* one Au atom on free-standing graphene with a N-substituted C monovacancy (3 N atoms replacing the rim atoms), where it lands, in a periodic sheet of 71 atoms: r2SCAN+rVV10 work function of the face carrying the atom 4.14 eV
* Pt [Fm-3m], free-standing 1.25 nm diameter [100] nanowire, 32 atoms per repeat: RPBE on rescaled PBEsol geometries (remark: this method missed its lab check on elements' work functions) Φ 5.18 eV
* adlayer of MoCp on Si-terminated tetragonal MoSi2(112), 1.24 nm² cell: rev-vdW-DF2 (remark: a forced packing, past saturation) Φ(θ = 4.8 nm⁻²) 4.35 eV, q_Bader per adsorbate (average, 4.8 nm⁻²) 0.06 e
* an adlayer of NO on Si-terminated IrSi(011) (axes b < a < c), 1.57 nm² cell: rev-vdW-DF2 (remark: lies above a mixture of thinner and denser layers in rev-vdW-DF2) Φ(θ = 5.1 nm⁻²) 6.25 eV, q_Bader per adsorbate (average, 5.1 nm⁻²) -1.76 e
* Cu(100) + 1.0 N/nm² (adsorbed on the bare surface), 1.01 nm² cell: RPBE//r2SCAN+rVV10 (remark: r2SCAN+rVV10 missed its lab check on level shifts) electron work function 4.43 eV, work function change relative to the unmodified surface 0.08 eV
* WSi2 [I4/mmm], free-standing 0.57 nm diameter [100] nanowire, 6 atoms per repeat, as W2Si4: r2SCAN (remark: this method missed its lab check on elements' work functions; partly reconstructed from the ideal cut; counted from a Fermi level inside its gap) Φ 4.29 eV
* pseudomorphic Co overlayer on Os(0001), 1 monolayer: r2SCAN+rVV10 surface work function 4.52 eV, nearest-neighbour distance between first-layer atoms and substrate Os atoms 2.53 angstrom, Bader charge per atom in the first layer 0.11 e, unsigned Hirshfeld spin moment per atom in the outermost layer 1.91 Bohr magnetons, d-band center of the top layer relative to the Fermi level -1.65 eV
* overlayer of CN on Si-terminated NbSi2(10-12), 1.53 nm² cell: rev-vdW-DF2 (remark: lies above a mixture of thinner and denser layers in rev-vdW-DF2) Φ(θ = 7.8 nm⁻²) 6.07 eV, q_Bader per adsorbate (average, 7.8 nm⁻²) -1.48 e
* adlayer of Me-amd on Ru/Si-terminated CsCl-type RuSi(110), 1.7 nm² cell, Me-amd: N,N'-dimethylacetamidinate: rev-vdW-DF2 (remark: a forced packing, past saturation) Φ(θ = 4.1 nm⁻²) 2.25 eV, q_Bader per adsorbate (average, 4.1 nm⁻²) -0.70 e, Φ(θ = 4.7 nm⁻²) 2.21 eV, q_Bader per adsorbate (average, 4.7 nm⁻²) -0.72 e
* TaP [I41md], free-standing 0.92 nm diameter [110] nanowire, 20 atoms per repeat, as Ta10P10: RPBE on rescaled r2SCAN geometries (remark: this method missed its lab check on elements' work functions) Φ 4.16 eV
* cobalt aluminide [Pm-3m], free-standing (110) nanofilm (thickness 0.8 nm), 4 atomic layers, with 8.9 F atoms/nm² adsorbed in an ordered layer on the top face: RPBE on rescaled PBEsol geometries (remark: this method missed its lab check on elements' work functions) mean work function φ (upper and lower surfaces) 4.87 eV
* Au [Fm-3m], free-standing 0.41 nm thick (100) film, 2 atomic layers: PBEsol on rescaled r2SCAN geometries (remark: this method missed its lab check on elements' work functions) Φ 5.42 eV
* molybdenum [Im-3m], free-standing (111) nanofilm (thickness 0.46 nm), 5 atomic layers: RPBE on rescaled r2SCAN geometries (remark: this method missed its lab check on elements' work functions) Φ 3.70 eV
* atomic H adlayer on Mo/N-terminated β-Mo2N(001), 1.08 nm² cell: rev-vdW-DF2 Φ(θ = 7.4 nm⁻²) 4.49 eV, q_Bader per adsorbate (average, 7.4 nm⁻²) -0.40 e, Φ(θ = 11.1 nm⁻²) 5.29 eV, q_Bader per adsorbate (average, 11.1 nm⁻²) -0.36 e, Φ(θ = 13.0 nm⁻²) 5.72 eV, q_Bader per adsorbate (average, 13.0 nm⁻²) -0.34 e
* scandium trialuminide [Pm-3m], free-standing (100) nanofilm (thickness 0.61 nm), 3 atomic layers, both faces Al-terminated, with 6 O atoms/nm² adsorbed in an ordered layer on the top face: r2SCAN (remark: this method missed its lab check on elements' work functions) mean work function φ (upper and lower surfaces) 4.87 eV
* pseudomorphic Mo overlayer on Al(110), 1 monolayer: r2SCAN+rVV10 surface work function 4.22 eV, nearest-neighbour distance between first-layer atoms and substrate Al atoms 2.56 angstrom, unsigned Hirshfeld spin moment per atom in the outermost layer 1.23 Bohr magnetons, d-band center of the top layer relative to the Fermi level -0.12 eV
* CH overlayer on CoSi2(110) with both Co and Si exposed, 1.21 nm² cell: rev-vdW-DF2 (remark: the surface itself rearranges; lies above a mixture of thinner and denser layers in rev-vdW-DF2) Φ(θ = 7.4 nm⁻²) 4.15 eV, q_Bader per adsorbate (average, 7.4 nm⁻²) -1.62 e
* Al(110) + 13.3 N/nm² (adsorbed on the bare surface), 0.90 nm² cell: rev-vdW-DF2//r2SCAN+rVV10 (remark: a rebuilt layer, which a real surface needn't reach; r2SCAN+rVV10 missed its lab check on level shifts) electron work function 3.49 eV, work function change relative to the unmodified surface -0.77 eV
* bare (110) face of tungsten, full inhibitor layer of butanethiol (bound by BuSH → C4H9* + S* + ½ H2), 1.48 nm² cell, 2.7 molecules per nm²: r2SCAN+rVV10 (remark: the first product reacted further; this form may be reached only by further steps) workfunction 3.39 eV
* Ir [Fm-3m], free-standing 1.11 nm thick (111) film, 5 atomic layers, with 7.8 O atoms/nm² adsorbed in an ordered layer on the top face: RPBE on rescaled r2SCAN geometries (remark: this method missed its lab check on elements' work functions) mean work function φ (upper and lower surfaces) 5.59 eV
* tungsten film strained to the in-plane lattice constant of bare TiC(100), 1 monolayer: r2SCAN+rVV10 surface work function 4.48 eV, nearest-neighbour distance between first-layer atoms and substrate C atoms 1.96 angstrom, Bader charge per atom in the first layer 0.16 e, unsigned Hirshfeld spin moment per atom in the outermost layer 0.00 Bohr magnetons, d-band center of the top layer relative to the Fermi level 0.20 eV
* Al adlayer on the Rh(111) surface, 1.01 nm² cell: rev-vdW-DF2 Φ(θ = 11.9 nm⁻²) 4.60 eV, q_Bader per adsorbate (average, 11.9 nm⁻²) 0.98 e, Φ(θ = 13.9 nm⁻²) 4.54 eV, q_Bader per adsorbate (average, 13.9 nm⁻²) 0.91 e, Φ(θ = 15.9 nm⁻²) 4.51 eV, q_Bader per adsorbate (average, 15.9 nm⁻²) 0.83 e
* copper dialuminide [I4/mcm], free-standing (101) nanofilm (thickness 0.37 nm), 6 atomic layers, both faces Al-terminated and cut 0.34 Å above the next Cu layer: PBEsol on rescaled r2SCAN geometries (remark: this method missed its lab check on elements' work functions) Φ 4.53 eV
* pseudomorphic V overlayer on Au(111), 2 monolayers: r2SCAN+rVV10 surface work function 3.78 eV, nearest-neighbour distance between first-layer atoms and substrate Au atoms 2.76 angstrom, Bader charge per atom in the first layer 0.45 e, unsigned Hirshfeld spin moment per atom in the outermost layer 2.00 Bohr magnetons, d-band center of the top layer relative to the Fermi level 0.98 eV